Crystal  Space group  System  Method  Remark  Average electron effective mass [m_e]
HfAgScS4  Imma  -  PBEsol  -  0.23
SnRaCl6  R-3  -  r2SCAN+SOC  -  0.69
GaAuZr  F-43m  -  PBEsol  -  0.36
InCsO2  R-3m  -  TASK  -  0.35
AlAuScLi  F-43m  -  PBEsol  -  0.83
LuAcS3  Cmcm  -  r2SCAN+rVV10  -  0.47
Hg3BeSe2Te2  Cmm2  -  mBJ  -  0.09
Hg3MgS4  C2/m  -  LDA  doubtful  0.47
Al2GaB2N5  Imm2  -  PBEsol  -  0.42
PbSrSe2  P4/mmm  -  WC  -  0.14
SrAg2O2  C2/c  -  OFR2  doubtful  0.94
AuRbICl  R3m  -  r²SCAN  -  0.61
Ga2AgNaO4  R-3m  (1+1) SL  HSE06  -  0.36
AgAsF4  P4/mmm  -  PBEsol  -  0.49
BaCd2C3N6  C2/m  -  PBEsol  doubtful  0.71
BiSbO4  I41/a  -  PBEsol  -  0.74
SrBaRb2Sb2  P-4m2  -  SCAN+rVV10  -  0.23
In3GaAsSb3  R3m  -  HISS  doubtful: the gap is so narrow that the bands may be inverted  0.03
ScCsGeBr6  P312  -  PBEsol  doubtful  8.58
Cs2Li2Cd2Te3Se  C2  -  PBEsol  -  0.17
Rb5ClI4  Immm  -  r²SCAN  -  0.36
Ca2SrI6  P-6  -  r²SCAN  -  0.52
Pb4ZnS3Se2  I4mm  -  TASK  -  0.26
PtZrHfS6  P3m1  -  BEEF-vdW  -  0.71
TaLaMg2Se6  R-3  -  PBEsol  doubtful  0.41
YLa2F3Br6  C2/m  -  HSE06+D3(BJ)  -  0.71
Mg2Cd5Se2Te5  R3m  -  PBEsol  -  0.08
In2CdSiP4  I-42m  -  r2SCAN+rVV10  -  0.16
Cu2CaSe2  P-3m1  -  r²SCAN  -  0.15
Zn2MgS2Te  P3m1  -  TASK  -  0.26
AlGaIn2SbAs2P  Cm  -  HSE06  -  0.07
Li5KF6  C2/m  -  TASK  -  0.91